crystal, case, theory, remark, solute segregation energy to the lowest-energy site from a substitutional site in bulk Ru (negative if bound) [eV]
W at the symmetric [1-100] tilt grain boundary with (11-22) boundary plane in hcp Ru, area per solute atom of 0.95 nm², RPBE, the same calculation in r2SCAN missed its lab check, -0.15